Relaxed structures from a DFT study of Cu(acac)2 adsorbed on Al-terminated θ-CuAl2(001) precovered with 1.1 acac per nm²

They can include metastable forms and reference structures, such as a clean host or a free molecule. Learned potentials proposed many of the starting structures, and made any amorphous part.

A slab (Al80C20Cu31H28O8), relaxed in rev-vdW-DF2 with the first 60 atoms held:
167
Lattice="13.5152 0 0 0 13.5152 0 0 0 25" pbc="T T F"
Al 2.275 0.068 6
Al 5.474 0.428 6
Al 13.447 2.275 6
Al 3.131 2.635 6
Al 7.681 2.771 6
Al 10.88 3.131 6
Al 5.338 4.978 6
Al 8.537 5.338 6
Al 13.087 5.474 6
Al 2.771 5.834 6
Al 10.744 7.681 6
Al 0.428 8.041 6
Al 4.978 8.177 6
Al 8.177 8.537 6
Al 2.635 10.384 6
Al 5.834 10.744 6
Al 10.384 10.88 6
Al 0.068 11.24 6
Al 8.041 13.087 6
Al 11.24 13.447 6
Cu 0 0 7.218
Cu 9.461 1.352 7.218
Cu 5.406 2.703 7.218
Cu 1.352 4.055 7.218
Cu 10.812 5.406 7.218
Cu 6.758 6.758 7.218
Cu 2.703 8.109 7.218
Cu 12.164 9.461 7.218
Cu 8.109 10.812 7.218
Cu 4.055 12.164 7.218
Al 3.987 0.924 8.435
Al 7.186 1.284 8.435
Al 11.736 1.419 8.435
Al 1.419 1.779 8.435
Al 9.393 3.627 8.435
Al 12.591 3.987 8.435
Al 3.627 4.122 8.435
Al 6.826 4.482 8.435
Al 1.284 6.33 8.435
Al 4.482 6.69 8.435
Al 9.033 6.826 8.435
Al 12.232 7.186 8.435
Al 6.69 9.033 8.435
Al 9.889 9.393 8.435
Al 0.924 9.529 8.435
Al 4.122 9.889 8.435
Al 12.096 11.736 8.435
Al 1.779 12.096 8.435
Al 6.33 12.232 8.435
Al 9.529 12.591 8.435
Cu 0 0 9.653
Cu 9.461 1.352 9.653
Cu 5.406 2.703 9.653
Cu 1.352 4.055 9.653
Cu 10.812 5.406 9.653
Cu 6.758 6.758 9.653
Cu 2.703 8.109 9.653
Cu 12.164 9.461 9.653
Cu 8.109 10.812 9.653
Cu 4.055 12.164 9.653
Al 2.309 0.187 10.747
Al 0.421 7.962 10.713
Al 7.69 2.751 10.836
Al 10.934 3.136 10.831
Al 8.546 5.316 10.83
Al 13.079 5.431 10.816
Al 10.715 7.714 10.794
Al 5.003 8.148 10.808
Al 8.192 8.532 10.769
Al 2.572 10.407 10.809
Al 5.875 10.733 10.811
Al 8.048 13.096 10.803
Al 11.266 13.457 10.818
Al 5.475 0.436 10.887
Al 13.453 2.254 10.914
Al 3.134 2.743 10.937
Al 5.318 4.994 10.925
Al 2.783 5.821 10.862
Al 10.419 10.89 10.891
Al 0.038 11.255 10.885
Cu 9.539 1.358 12.079
Cu 5.35 2.698 12.104
Cu 10.825 5.449 12.102
Cu 2.759 8.131 12.096
Cu 12.174 9.493 12.063
Cu 8.215 10.812 12.148
Cu 4.076 12.179 12.139
Cu 13.506 13.481 12.084
Cu 1.27 4.027 12.183
Cu 6.764 6.7 12.166
Al 9.098 7.021 13.019
Al 12.387 7.29 13.004
Al 0.898 9.377 13.038
Al 4.33 9.911 12.974
Al 1.806 12.138 13.025
Al 6.466 12.332 13.014
Al 7.184 4.406 13.108
Al 6.886 9.02 13.147
Al 9.734 12.638 13.053
Al 1.49 6.333 13.236
Al 7.412 1.285 13.316
Al 1.398 1.682 13.251
Al 9.72 3.49 13.263
Al 3.939 0.847 13.357
Al 11.906 1.403 13.436
Al 10.003 9.508 13.387
Al 12.18 11.706 13.419
Al 12.765 4.739 13.486
Al 4.732 7.265 13.456
Al 3.238 3.92 13.728
O 1.212 10.782 14.217
Cu 5.74 2.818 14.385
O 11.074 2.784 14.438
O 2.75 5.631 14.444
O 0.016 1.643 14.589
O 10.691 10.072 14.974
C 13.408 11.12 14.966
O 4.713 0.705 15.054
C 11.865 3.875 15.137
C 3.732 6.525 15.132
H 2.386 8.264 15.149
O 7.471 1.514 15.191
H 10.15 5.243 15.224
O 4.087 3.543 15.324
H 3.733 11.792 15.485
H 0.777 13.032 15.48
C 11.652 9.482 15.711
C 12.948 9.892 15.668
C 0.174 2.311 15.801
C 2.944 7.622 15.848
C 10.86 4.726 15.892
C 5.105 13.358 15.948
H 10.603 7.642 16.016
C 0.294 12.177 15.975
H 2.221 1.72 16.113
C 12.873 3.338 16.071
C 7.452 0.715 16.228
C 4.476 5.757 16.156
C 4.568 4.42 16.274
H 0.144 9.403 16.35
H 9.541 0.312 16.371
H 3.635 8.27 16.41
C 4.097 12.338 16.374
H 11.389 5.497 16.469
H 12.914 12.556 16.495
H 10.279 4.099 16.594
H 2.23 7.169 16.561
C 11.17 8.38 16.605
C 6.371 13.407 16.557
C 1.287 1.848 16.688
H 0.987 11.764 16.733
H 3.22 12.843 16.811
H 4.938 6.357 16.944
C 8.724 0.683 17.017
H 13.007 3.869 17.017
H 6.093 3.116 17.073
H 12.001 7.881 17.121
H 4.504 11.62 17.097
H 1.06 0.888 17.176
H 9.007 1.706 17.313
C 5.235 3.719 17.419
H 10.474 8.788 17.356
H 6.526 12.719 17.389
H 1.471 2.599 17.468
H 8.651 0.047 17.908
H 4.53 3.022 17.903
H 5.595 4.437 18.166
